Relaxed structures from a DFT study of As on In's site at the In core of the 90° Shockley partial in InP (F-43m)

They can include metastable forms and reference structures, such as a clean host or a free molecule. Learned potentials proposed many of the starting structures, and made any amorphous part.

The defect in the dipole's cell (AsIn287P288, charge +1, net moment 1 μB), relaxed in r2SCAN:
576
Lattice="20.4103 -20.5032 0.021 22.9027 20.5032 -0.0398 0 0 16.707" pbc="T T T"
P 11.418 -10.665 0.019
P 28.303 -7.265 -0.002
In 8.957 -6.361 0.009
In 30.704 -6.436 0.022
P 30.783 -3.869 0.006
P 37.693 -3.934 -0.003
P 8.859 -3.8 0.008
In 3.963 -2.981 0.006
In 1.112 0.428 0.003
P 36.878 2.936 -0.009
P 22.075 2.99 -0.016
In 17.373 3.817 -0.002
In 24.495 3.868 -0.017
P 17.403 6.371 0.006
P 24.6 6.422 -0.008
P 31.885 6.361 0.037
In 19.804 7.245 -0.007
In 27.023 7.269 -0.002
In 34.308 7.253 -0.009
P 12.651 9.78 -0.013
P 19.827 9.802 0.003
P 27.056 9.83 -0.008
In 15.043 10.621 0.032
In 22.224 10.678 -0.011
In 29.475 10.689 0.005
P 22.178 13.238 -0.017
P 29.446 13.254 -0.017
In 17.392 14.022 -0.005
In 24.583 14.099 -0.023
In 19.639 17.492 -0.033
P 3.54 -0.443 0.071
In 8.262 0.416 0.052
P 14.947 2.945 0.082
In 31.869 3.781 0.111
P 15.007 13.168 0.087
In 33.186 -3.09 0.286
As 14.473 0.651 0.299
P 33.934 -0.619 0.9
In 11.955 0.666 1.64
P 36.006 -0.631 1.741
P 12.728 -3.72 1.923
In 12.668 -6.309 2.023
In 15.22 -2.887 1.995
P 30.053 -0.501 2.003
P 22.946 -0.43 2.05
P 15.767 -0.297 2.014
In 25.39 0.446 1.986
In 40.85 0.449 2.038
In 18.239 0.467 2.032
P 11.394 3.106 2.039
In 6.752 3.9 2.042
In 9.056 7.289 2.038
In 23.225 17.51 2.048
P 22.844 20.057 2.046
P 17.624 -17.506 2.088
In 20.035 -16.645 2.094
P 19.911 -14.091 2.091
P 27.079 -14.059 2.071
In 15.03 -13.263 2.096
In 22.318 -13.24 2.091
P 15.036 -10.681 2.089
P 22.285 -10.683 2.084
P 29.447 -10.676 2.079
In 31.859 -9.905 2.088
In 10.214 -9.764 2.112
In 17.461 -9.816 2.09
In 24.685 -9.822 2.087
P 31.847 -7.367 2.091
P 24.722 -7.267 2.081
P 10.227 -7.175 2.098
P 17.516 -7.244 2.087
In 19.948 -6.406 2.083
In 27.121 -6.423 2.082
P 27.229 -3.865 2.071
P 5.226 -3.813 2.105
P 20.102 -3.844 2.083
In 36.516 -3.144 2.1
In 22.529 -2.971 2.07
In 29.626 -3.042 2.091
In 7.647 -2.912 2.136
In 4.798 0.431 2.129
P 4.393 2.976 2.074
P 18.512 3.001 2.101
P 25.71 2.992 2.058
In 35.546 3.722 2.078
In 28.166 3.824 2.07
In 20.917 3.864 2.078
In 13.768 3.952 2.127
P 35.509 6.32 2.067
P 21.001 6.415 2.085
P 28.244 6.392 2.079
P 13.842 6.475 2.087
In 30.678 7.24 2.129
In 16.251 7.257 2.097
In 23.405 7.284 2.08
P 16.247 9.799 2.113
P 23.435 9.841 2.08
P 30.706 9.822 2.093
In 18.637 10.658 2.091
In 25.847 10.7 2.078
P 18.586 13.209 2.092
P 25.813 13.261 2.069
In 20.971 14.084 2.074
In 28.229 14.129 2.074
P 20.838 16.64 2.056
In 34.227 -6.544 2.221
P 33.035 2.883 2.248
P 7.265 -0.37 2.251
P 34.168 -4.005 2.407
In 32.356 0.415 2.648
P 12.339 -0.443 3.916
In 28.833 0.426 4.035
In 37.087 0.427 3.991
P 13.86 -7.173 4.145
In 16.299 -6.323 4.149
P 16.404 -3.733 4.133
In 11.62 -2.92 4.093
P 26.447 -0.442 4.122
P 39.567 -0.438 4.056
In 1.14 0.435 4.149
In 21.752 0.438 4.143
P 36.851 2.971 4.147
In 39.29 3.841 4.129
In 24.506 3.856 4.15
P 10.251 6.499 4.132
P 24.439 16.65 4.14
In 19.639 17.526 4.132
P 21.227 -17.518 4.181
In 23.627 -16.66 4.186
P 16.276 -14.102 4.177
P 23.505 -14.106 4.18
In 18.696 -13.242 4.177
In 25.898 -13.25 4.178
P 11.422 -10.676 4.191
P 18.676 -10.68 4.171
P 25.854 -10.699 4.174
In 28.249 -9.87 4.172
In 13.836 -9.763 4.168
In 21.091 -9.831 4.172
P 21.142 -7.271 4.166
P 28.25 -7.33 4.173
In 30.663 -6.598 4.186
In 23.548 -6.406 4.167
In 9.025 -6.246 4.193
P 30.644 -4.074 4.163
P 37.705 -3.906 4.202
P 23.689 -3.849 4.158
P 9.054 -3.637 4.199
In 3.939 -2.988 4.183
In 18.895 -2.961 4.154
In 26.095 -2.989 4.156
P 3.548 -0.444 4.173
P 19.293 -0.421 4.172
In 14.701 0.454 4.239
P 29.359 2.946 4.18
P 14.929 3.003 4.172
P 22.084 2.985 4.161
P 7.866 3.105 4.157
In 17.324 3.852 4.186
In 10.239 3.967 4.169
P 17.412 6.402 4.189
P 24.613 6.418 4.16
P 31.881 6.352 4.241
In 34.311 7.238 4.161
In 12.651 7.291 4.182
In 19.811 7.257 4.177
In 27.034 7.28 4.163
P 12.643 9.826 4.177
P 19.83 9.809 4.177
P 27.078 9.849 4.162
In 15.053 10.611 4.211
In 22.226 10.681 4.17
In 29.5 10.73 4.173
P 22.176 13.237 4.162
P 29.506 13.312 4.157
In 17.396 14.042 4.186
In 24.578 14.095 4.156
In 31.853 3.772 4.33
P 15.029 13.149 4.262
In 8.353 0.589 4.397
In 32.93 -3.128 4.486
P 32.256 -0.638 5.125
In 10.829 0.597 5.683
P 30.177 -0.637 5.945
P 36.126 -0.503 6.137
In 40.822 0.434 6.146
In 17.474 -9.795 6.248
P 17.518 -7.227 6.225
In 19.95 -6.399 6.246
P 20.098 -3.841 6.232
In 29.588 -3.132 6.238
In 22.525 -2.974 6.242
P 22.929 -0.433 6.228
In 25.345 0.46 6.228
P 11.435 3.041 6.197
P 25.688 3.002 6.248
In 20.9 3.846 6.249
In 28.13 3.854 6.24
In 9.06 7.287 6.237
P 25.802 13.243 6.242
In 20.974 14.097 6.247
In 28.216 14.103 6.24
P 20.835 16.655 6.224
In 23.224 17.525 6.226
P 22.855 20.075 6.193
P 17.6 -17.516 6.261
In 20.018 -16.658 6.267
P 19.901 -14.1 6.268
P 27.08 -14.064 6.281
In 22.31 -13.25 6.269
In 15.073 -13.219 6.266
P 15.052 -10.65 6.251
P 22.277 -10.692 6.264
P 29.449 -10.674 6.266
In 31.855 -9.88 6.294
In 10.216 -9.77 6.279
In 24.677 -9.831 6.26
P 24.709 -7.277 6.259
P 31.848 -7.341 6.3
P 10.23 -7.182 6.276
In 27.111 -6.452 6.264
In 12.668 -6.305 6.262
P 27.193 -3.898 6.257
P 5.199 -3.846 6.263
P 12.737 -3.717 6.269
In 36.509 -3.051 6.274
In 7.607 -2.924 6.271
In 15.24 -2.911 6.284
P 6.99 -0.435 6.326
In 4.621 0.425 6.302
In 18.128 0.438 6.295
P 4.375 2.982 6.264
P 18.493 2.98 6.264
In 35.639 3.845 6.277
In 6.745 3.89 6.273
In 13.815 3.885 6.274
P 13.835 6.431 6.256
P 21.004 6.404 6.26
P 28.232 6.414 6.259
P 35.558 6.406 6.252
In 16.233 7.256 6.281
In 23.409 7.27 6.25
In 30.664 7.265 6.304
P 16.244 9.801 6.3
P 23.435 9.829 6.255
P 30.7 9.839 6.268
In 18.638 10.653 6.267
In 25.847 10.683 6.251
P 18.595 13.202 6.265
In 34.239 -6.533 6.366
P 15.671 -0.377 6.415
P 33.22 2.938 6.43
P 34.193 -3.989 6.483
In 33.846 0.462 6.821
P 10.57 -0.44 8.045
P 26.638 -0.432 8.242
In 29.128 0.434 8.183
In 37.364 0.403 8.17
P 18.669 -10.664 8.344
In 13.841 -9.801 8.349
In 21.087 -9.82 8.349
P 21.133 -7.259 8.34
P 13.894 -7.23 8.323
In 16.333 -6.396 8.336
In 23.544 -6.398 8.344
P 16.484 -3.841 8.321
P 23.692 -3.836 8.334
In 18.93 -2.987 8.334
In 26.1 -2.96 8.335
In 11.266 -2.909 8.264
P 19.375 -0.455 8.32
P 39.751 -0.452 8.281
In 21.777 0.442 8.315
P 36.879 2.936 8.345
P 7.931 2.98 8.333
P 22.078 2.99 8.34
P 29.391 2.975 8.307
In 10.286 3.897 8.295
In 24.495 3.868 8.337
In 39.293 3.855 8.324
P 10.254 6.442 8.312
P 24.602 6.422 8.346
In 12.652 7.255 8.347
In 34.307 7.25 8.344
P 12.65 9.793 8.349
P 27.054 9.827 8.346
In 22.24 10.697 8.343
P 29.439 13.246 8.337
P 22.184 13.253 8.337
In 17.394 14.027 8.349
In 24.588 14.106 8.331
P 24.454 16.662 8.314
In 19.641 17.495 8.321
P 21.214 -17.519 8.359
In 23.61 -16.656 8.367
P 16.279 -14.088 8.359
P 23.509 -14.097 8.359
In 18.698 -13.229 8.355
In 25.892 -13.202 8.355
P 11.416 -10.669 8.373
P 25.874 -10.653 8.352
In 28.276 -9.818 8.353
P 28.304 -7.265 8.355
In 8.949 -6.371 8.368
In 30.707 -6.442 8.381
P 30.785 -3.874 8.362
P 37.695 -3.929 8.351
P 8.851 -3.815 8.368
In 3.962 -2.979 8.36
P 3.534 -0.441 8.426
In 1.108 0.429 8.359
In 8.18 0.406 8.401
P 15.011 3.109 8.359
In 17.386 3.907 8.356
P 17.447 6.447 8.362
P 31.883 6.359 8.39
In 19.838 7.288 8.35
In 27.023 7.267 8.351
P 19.845 9.836 8.357
In 15.043 10.629 8.389
In 29.473 10.683 8.359
P 15.008 13.176 8.442
In 14.541 0.599 8.544
In 31.868 3.78 8.463
In 33.187 -3.093 8.641
P 33.934 -0.62 9.254
In 12.058 0.594 9.823
P 36.007 -0.631 10.095
P 12.755 -3.721 10.276
In 25.401 0.447 10.332
P 17.624 -17.505 10.443
In 20.033 -16.643 10.449
P 19.908 -14.087 10.443
P 27.084 -14.064 10.428
In 15.029 -13.265 10.449
In 22.316 -13.238 10.445
P 15.035 -10.685 10.443
P 22.282 -10.68 10.436
P 29.45 -10.681 10.436
In 17.462 -9.822 10.441
In 24.681 -9.82 10.44
P 17.516 -7.254 10.439
P 24.718 -7.264 10.432
In 19.944 -6.407 10.433
In 27.118 -6.42 10.435
In 12.671 -6.301 10.379
P 27.225 -3.862 10.422
P 20.101 -3.847 10.431
In 22.526 -2.969 10.421
In 29.623 -3.042 10.443
In 15.282 -2.933 10.392
P 30.049 -0.5 10.353
P 15.923 -0.45 10.437
P 22.963 -0.43 10.39
In 18.292 0.424 10.435
In 40.853 0.45 10.396
P 4.389 2.976 10.429
P 11.429 3.035 10.377
P 18.516 2.98 10.437
P 25.712 2.994 10.413
In 35.545 3.72 10.431
In 28.167 3.826 10.423
In 6.752 3.892 10.395
In 13.788 3.941 10.421
In 20.908 3.856 10.433
P 35.507 6.318 10.42
P 21.009 6.411 10.438
P 28.244 6.393 10.434
P 13.845 6.471 10.45
In 9.063 7.282 10.392
In 16.248 7.265 10.449
In 23.41 7.283 10.436
P 23.438 9.841 10.434
P 30.706 9.821 10.448
In 18.638 10.664 10.447
In 25.849 10.699 10.434
P 18.587 13.215 10.447
P 25.812 13.26 10.424
In 20.973 14.088 10.429
In 28.227 14.126 10.429
P 20.839 16.643 10.41
In 23.226 17.513 10.403
P 22.849 20.06 10.407
In 31.864 -9.915 10.46
In 10.215 -9.765 10.466
P 31.849 -7.375 10.453
P 10.232 -7.178 10.452
P 5.221 -3.817 10.459
In 36.516 -3.144 10.455
In 7.644 -2.92 10.493
In 4.782 0.431 10.492
In 30.678 7.239 10.484
P 16.248 9.808 10.471
In 34.227 -6.545 10.579
P 7.237 -0.382 10.618
P 33.034 2.882 10.601
P 34.168 -4.007 10.763
In 32.352 0.414 10.999
P 12.347 -0.424 12.207
In 37.086 0.427 12.345
In 11.644 -2.886 12.435
P 39.566 -0.439 12.41
In 28.833 0.427 12.388
P 21.228 -17.518 12.536
In 23.627 -16.66 12.542
P 16.275 -14.102 12.532
P 23.504 -14.106 12.533
In 25.897 -13.25 12.529
In 18.695 -13.242 12.531
P 11.421 -10.679 12.546
P 18.673 -10.68 12.527
P 25.851 -10.699 12.526
In 28.246 -9.87 12.523
In 13.833 -9.767 12.522
In 21.088 -9.829 12.526
P 21.138 -7.27 12.52
P 28.247 -7.329 12.525
P 13.861 -7.181 12.499
In 30.661 -6.596 12.541
In 16.31 -6.363 12.524
In 23.543 -6.403 12.519
In 9.03 -6.24 12.543
P 30.642 -4.073 12.516
P 16.434 -3.798 12.526
P 23.686 -3.846 12.511
P 9.069 -3.633 12.548
In 3.939 -2.989 12.537
In 18.904 -2.972 12.513
In 26.092 -2.984 12.509
P 3.556 -0.444 12.547
P 19.401 -0.447 12.543
P 26.447 -0.438 12.477
In 1.145 0.435 12.513
In 14.754 0.375 12.528
In 21.822 0.437 12.508
P 29.359 2.947 12.534
P 14.936 2.95 12.483
P 22.092 2.989 12.516
P 36.85 2.97 12.501
P 7.877 3.092 12.504
In 17.316 3.833 12.511
In 39.289 3.84 12.484
In 10.259 3.943 12.463
In 24.51 3.86 12.505
P 17.412 6.387 12.533
P 24.616 6.421 12.518
P 10.257 6.479 12.483
In 34.31 7.236 12.515
In 19.807 7.251 12.523
In 27.037 7.282 12.519
P 12.649 9.793 12.545
P 19.829 9.805 12.529
P 27.08 9.851 12.517
In 22.224 10.678 12.522
In 29.502 10.732 12.527
P 22.175 13.235 12.516
P 29.51 13.314 12.51
In 17.394 14.038 12.542
In 24.577 14.094 12.51
P 24.439 16.65 12.495
In 19.638 17.524 12.487
P 37.704 -3.909 12.557
P 31.88 6.351 12.595
In 12.665 7.248 12.554
In 15.05 10.603 12.569
P 15.027 13.143 12.62
In 8.363 0.575 12.745
In 31.852 3.772 12.684
In 32.928 -3.128 12.84
P 32.254 -0.638 13.478
In 10.864 0.589 13.988
P 30.175 -0.634 14.299
P 36.124 -0.504 14.489
In 40.82 0.433 14.501
P 11.41 3.035 14.538
P 22.852 20.072 14.55
P 17.601 -17.517 14.615
In 20.018 -16.659 14.622
P 19.899 -14.1 14.622
P 27.08 -14.068 14.631
In 22.308 -13.25 14.622
In 15.072 -13.22 14.62
P 15.052 -10.652 14.606
P 22.275 -10.691 14.617
P 29.448 -10.677 14.615
In 31.854 -9.883 14.644
In 10.219 -9.766 14.632
In 17.477 -9.806 14.614
In 24.674 -9.83 14.612
P 24.706 -7.276 14.611
P 10.235 -7.176 14.627
P 17.526 -7.243 14.604
In 27.108 -6.45 14.615
In 19.953 -6.403 14.607
In 12.673 -6.295 14.609
P 27.191 -3.896 14.609
P 5.203 -3.845 14.615
P 20.106 -3.846 14.597
P 12.749 -3.708 14.616
In 29.585 -3.129 14.59
In 36.507 -3.052 14.628
In 22.531 -2.976 14.602
In 7.613 -2.928 14.611
In 15.254 -2.892 14.631
P 22.958 -0.437 14.607
In 18.168 0.413 14.604
In 25.365 0.461 14.595
P 4.385 2.98 14.616
P 18.488 2.962 14.598
P 25.693 3.005 14.604
In 13.811 3.767 14.591
In 20.894 3.842 14.6
In 35.639 3.844 14.631
In 6.755 3.886 14.615
In 28.133 3.856 14.596
P 13.85 6.336 14.63
P 20.996 6.398 14.611
P 28.235 6.416 14.614
P 35.557 6.405 14.606
In 16.228 7.226 14.624
In 9.058 7.283 14.575
In 23.402 7.268 14.605
P 23.432 9.826 14.608
P 30.703 9.842 14.622
In 18.632 10.637 14.619
In 25.844 10.683 14.605
P 18.592 13.189 14.62
P 25.803 13.242 14.596
In 20.97 14.089 14.601
In 28.218 14.104 14.592
P 20.834 16.649 14.578
In 23.222 17.521 14.58
P 31.846 -7.344 14.652
In 34.237 -6.534 14.721
P 7.033 -0.432 14.706
P 15.722 -0.362 14.746
In 4.652 0.424 14.67
In 30.666 7.268 14.659
P 16.239 9.773 14.655
P 34.191 -3.99 14.837
P 33.22 2.939 14.783
In 33.845 0.462 15.173
P 10.705 -0.395 16.415
In 29.133 0.434 16.543
In 37.361 0.403 16.522
In 11.275 -2.902 16.605
P 39.747 -0.455 16.633
P 26.645 -0.433 16.61
In 10.271 3.922 16.622
P 21.219 -17.52 16.711
In 23.616 -16.658 16.718
P 16.279 -14.089 16.713
P 23.509 -14.099 16.711
In 18.699 -13.233 16.713
In 25.89 -13.202 16.703
P 18.672 -10.67 16.707
P 25.872 -10.653 16.702
In 13.843 -9.798 16.701
In 21.089 -9.823 16.705
In 28.274 -9.819 16.7
P 21.138 -7.262 16.7
P 13.894 -7.224 16.674
In 16.331 -6.382 16.696
In 23.548 -6.4 16.701
P 16.479 -3.819 16.684
P 23.697 -3.839 16.693
In 18.935 -2.987 16.692
In 26.104 -2.961 16.691
P 19.367 -0.452 16.675
In 21.776 0.442 16.676
P 7.932 2.982 16.687
P 29.394 2.976 16.662
In 39.292 3.854 16.677
P 10.25 6.458 16.661
In 12.655 7.242 16.682
P 24.454 16.657 16.667
